DFT results

Calculations on Cl ligand detachment on Al-terminated Ni2Al3(10-11) (Al(CH3CH(CH2)CH3)Cl → Al(CH3CH(CH2)CH3) + Cl, all species adsorbed) with rev-vdW-DF2 yield a Al-Cl distance in the transition state (breaking bond) of 2.88 Å, a magnitude of the transition state's imaginary frequency (rigid slab) of 22 cm-1, a net Bader charge on the adsorbate in the transition state of -0.46 e and a zero-point correction to the forward barrier of 0.00 eV. Calculations on the Ti-P pair (Ti on Ru's site and P on Ru's site) in Ru [P63/mmc] (96-site supercell, 4.06 Å apart, on lattice sites 4.27 Å apart, sharing 3 host neighbours) with r²SCAN yield a shortest P-Ru distance of 2.51 Å and a displacement of P off the lattice site of 0.17 Å. With rev-vdW-DF2, we obtain for CHCHCH(ads) → C2H2(ads) + CH(ads) on NiAl(100) with Al termination (remark: this method missed its lab check; a much lower path may exist) an activation barrier from the adsorbed reactant of 2.06 eV. Calculations on a C atom (bonded to 3 H and N; one of 3 alike) of intact adsorbed NMe3 on bare Ge(100) in the p(2×2) buckled-dimer reconstruction (surface coverage 0.78 nm⁻²) with PBEsol ΔSCF on r2SCAN+rVV10 geometries yield a core-level C 1s binding energy (from the vacuum level of the adsorbate-free surface, calibrated to one measured line) of 290.87 eV. With r²SCAN, we obtain for H diffusion along the Ir(111)/Al-terminated α-Al2O3(0001) coincidence interface (3:1 lattice match, 30° rotation, strains of -1.1% and -1.1% in Al2O3) (remark: this method missed its lab check; an idealized interface; the cell's two interfaces act on each other across the thin layer) an energy of the substitutional H above the most stable state of H there of 0.71 eV and an energy of the interstitial H above the most stable state of H there of 0.00 eV. Calculations on an O atom (bonded to 1 In and 3 Ga; 3.75 Å from the defect) at an O vacancy holding one H (charge +1; as H on metal; the missing O was bonded to 1 In and 2 Ga; nearest metals Ga at 1.9 Å, In at 2.3 Å, Ga at 2.5 Å, Ga at 2.8 Å and Ga at 3.5 Å) in In-Ga-O in the amorphous phase (In:Ga at. ratio 1:2) with r²SCAN (remark: such values missed their lab check; a learned potential made the glass) yield a quadrupole coupling C_Q of ¹⁷O of 1.38 MHz and a field-gradient asymmetry η of 0.53. With r²SCAN, we obtain for an O atom (bonded to 3 In and 1 Zn at 1.99 to 2.33 Å) in In-Zn-O in the amorphous phase (In:Zn at. ratio 2:1) (pristine, quenched model 7) (remark: such values missed their lab check; a learned potential made the glass) a quadrupole coupling C_Q of ¹⁷O of -2.92 MHz and a field-gradient asymmetry η of 0.37. With PBEsol ΔSCF on HSE06 geometries, we obtain for a C atom (bonded to 1 H at 1.09 Å and 3 Si at 1.87 to 1.88 Å; bonded to the added H; 3.4 Å into the 4H-SiC from the interface at the C face (000-1) of 4H-SiC) at interstitial H (charge +1; 2.3 Å into the 4H-SiC from the interface at the C face (000-1) of 4H-SiC) in a stack of nitrided SiO2/4H-SiC (polar faces) (remark: atoms' shifts narrowly missed their lab check; one small model of the interface) a core-level C 1s binding-energy shift (relative to the same atom without the defect) of 0.32 eV, an initial-state part of the C 1s shift (relative to the same atom without the defect) of 0.13 eV and a final-state (screening) part of the C 1s shift (relative to the same atom without the defect) of 0.19 eV.